DFT results

We ran DFT (PBEsol) on antiperovskite Mn3CuN in Pm-3m (remark: not the ground state) and found that its density of states within about 0.2 eV of the Fermi energy is 1.111 states/eV per atom, its degree of spin polarisation around EF is -19.37 % and its largest atomic spin magnetic moment is 1.430 μ_B. Experimentally, Mn3CuN (tetragonal, P4/mmm) has an ordered moment of 2.85 μB (for Mn, Mn I and II sites, approximate). When yuanjiangite (AuSn) ([1-100] axis strained uniaxially by +3%) is calculated with PBEsol+SOC, the density of states within about 0.2 eV of the Fermi energy is 0.341 states/eV per atom, the mean carrier speed at the Fermi energy is 10.66 10⁵ m/s, the energy relative to the unstrained structure is 3.375 meV per atom and the σ (uniaxial, tension positive) is 1.615 GPa. When monoclinic IrAg2Co3 in P2/m is calculated with PBEsol+SOC, the density of states within about 0.2 eV of the Fermi energy is 1.337 states/eV per atom, the largest atomic spin magnetic moment is 1.808 μ_B and the highest atom-resolved orbital moment mL in absolute value is 0.132 μ_B. We ran HSE06 hybrid DFT on rhombohedral Nb2V3Al in R-3m ((11-20) in-plane biaxial strain of -2.4%) and found that its density of states within about 0.2 eV of the Fermi energy is 0.762 states/eV per atom, its energy relative to the unstrained structure is 14.29 meV per atom and its mean biaxial stress (tension positive) is -6.984 GPa. We ran optB88-vdW on trigonal V2Fe in P-3m1 (using the V2Ru cell parameters) and found that its density of states within about 0.2 eV of the Fermi energy is 0.770 states/eV per atom. We ran MS-PBEl on tetragonal SrCuIn3 in I4mm (using the LaCuIn3 cell parameters) and found that its density of states within about 0.2 eV of the Fermi energy is 0.349 states/eV per atom. We ran DFT-LDA on rhombohedral NbMoCN in R3m and found that its density of states within about 0.2 eV of the Fermi energy is 0.396 states/eV per atom and its mean carrier speed at the Fermi energy is 5.193 10⁵ m/s. When trigonal Ag2B in P-3m1 is calculated with HSE06 hybrid DFT, the density of states within about 0.2 eV of the Fermi energy is 0.234 states/eV per atom. When orthorhombic MgSi in Cmcm is calculated with LDA (VWN), the density of states within about 0.2 eV of the Fermi energy is 0.355 states/eV per atom and the mean carrier speed at the Fermi energy is 7.630 10⁵ m/s. We ran r²SCAN+rVV10 on HfIrRhNi in Pmmm and found that its density of states within about 0.2 eV of the Fermi energy is 0.824 states/eV per atom and its mean carrier speed at the Fermi energy is 3.682 10⁵ m/s. We ran HSE06 hybrid DFT on CrB3 in R-3m (remark: doubtful: the average over energy may be far from the value at the Fermi level itself, and can even change the other way) and found that its density of states within about 0.2 eV of the Fermi energy is 0.046 states/eV per atom. When tetragonal SnPb2CGe2 in I-4m2 (+3.6% shear deformation between [001] and [110]) is calculated with r²SCAN+rVV10, the density of states within about 0.2 eV of the Fermi energy is 0.231 states/eV per atom, the energy relative to the unstrained structure is 3.785 meV per atom and the stress in shear is 1.291 GPa.